Simulation summary

Crystal, System, Method, Remark, Result
InMe3 adsorbed on bare amorphous Al2O3, "coverage 0.90 per nm², intact", r²SCAN+rVV10, "not checked against measurements; partly dissociated, with a bond stretched by over 18%; one small patch, and a learned potential made the glass; at best metastable, as a reacted form is lower in r2SCAN+rVV10", E_ad (negative values indicate attraction to the surface) -1.83 eV
W(CO)₆/bixbyite-Y₂O₃(111) (clean surface), "coverage 0.52 per nm², intact", rev-vdW-DF2//r²SCAN+rVV10, not checked against measurements, E_ad (negative values indicate attraction to the surface) -1.73 eV
CO2 adsorbed on Si-terminated Mo3Si(110) precovered with 3.0 CO per nm², 1.35 nm² cell, rev-vdW-DF2, this method missed its lab check on clean surfaces, "adsorption energy, with more negative values meaning stronger binding -0.56 eV; adsorption energy penalty vs. the clean surface (positive = weaker binding) -0.12 eV"
"bare Si(111)-(2×2) with adatoms and rest atoms, with adsorbed CH₄", "coverage 0.65 per nm², intact", RPBE-D3//r²SCAN+rVV10, the same calculation in r2SCAN+rVV10 missed its lab check, E_ad (negative values indicate attraction to the surface) -0.16 eV
Si₂Cl₆ adsorbed on chlorinated rutile TiO₂(110) with 2.6 terminal and 2.6 bridging Cl per nm², "coverage 0.87 per nm², intact", HSE06-D3//r²SCAN+rVV10, not checked against measurements; depends on the slab's thickness, E_ad (negative values indicate attraction to the surface) -0.94 eV
Ni(CO)4 adsorbed on Ni-terminated δ-Ni2Si(100) (axes b < a < c) precovered with 3.8 Cl per nm², 1.05 nm² cell, RPBE//rev-vdW-DF2, "the same calculation in rev-vdW-DF2 missed its lab check on clean surfaces; the layer rearranges into a higher form than its reference, and a lower one may exist; it may split as it lands", "adsorption energy, with more negative values meaning stronger binding -0.51 eV"
"NF₃ adsorbed on Ge(100)-(2×1) with one OH and one H per dimer, all OH on the same side of the row", "coverage 0.78 per nm², intact", ωB97M-V//r²SCAN+rVV10, "not checked against measurements; at best metastable, as a reacted form is lower in r2SCAN+rVV10", E_ad (negative values indicate attraction to the surface) -0.23 eV
CF₂ on α-SiO₂(0001) (quartz) with 9.7 F/nm², "coverage 0.70 per nm², intact", rev-vdW-DF2//r²SCAN+rVV10, "not checked against measurements; at best metastable, as a reacted form is lower in r2SCAN+rVV10", E_ad (negative values indicate attraction to the surface) -0.17 eV